{"compound": "Sc,F-codoped polar orthorhombic ZrO2 (Pca2₁) with Sc on 12.5% of cation sites and F on 6.25% of anion sites", "system": "stress-free, single Zr28Sc4O60F4 special quasirandom structure, lowest-barrier path found without constraints for polarization reversal in 32 formula units", "method": "HSE06 on r²SCAN+rVV10 geometries", "remark": "not checked against measurements", "ferroelectric switching energy barrier [meV per formula unit]": 54.2}
{"compound": "polar Pca2₁ phase of ZrO2 with 3.12 cat.% Ba and compensating vacancies on 1.56% of O sites", "system": "Zr31BaO63 SQS (one configuration), (111) film strained biaxially by 0%, collective polarization reversal with role reversal of polar and spacer layers", "method": "LDA", "remark": "not checked against measurements", "ferroelectric switching energy barrier [meV per formula unit]": 51.3, "energy of the switched state referenced to the as-built state, dopants staying on the same sites [meV per formula unit]": 31.0, "spontaneous polarization Ps (half the switched charge along c) [μC cm⁻²]": 51.8}
{"compound": "Ge-doped polar orthorhombic Hf0.5Zr0.5O2 (Pca2₁) with Ge on 3.12% of cation sites", "system": "fully relaxed, one Zr16Hf15GeO64 SQS, uniform switching through the tetragonal P4_2/nmc structure", "method": "r²SCAN+rVV10", "remark": "not checked against measurements", "ferroelectric switching energy barrier [meV per formula unit]": 37.5, "energy of the switched state referenced to the as-built state, dopants staying on the same sites [meV per formula unit]": -0.2, "spontaneous polarization Ps (half the switched charge along c) [μC cm⁻²]": 49.7}
{"compound": "polar Pca2₁ phase of HfO2 with 3.12 cat.% Ca and compensating vacancies on 1.56% of O sites", "system": "(001)-oriented film at -1% epitaxial strain, biaxial, one Hf31CaO63 special quasirandom structure, uniform switching through the t-phase", "method": "r²SCAN+rVV10", "remark": "not checked against measurements", "ferroelectric switching energy barrier [meV per formula unit]": 68.7, "energy of the switched state referenced to the as-built state, dopants staying on the same sites [meV per formula unit]": 19.5, "spontaneous polarization Ps (half the switched charge along c) [μC cm⁻²]": 52.4}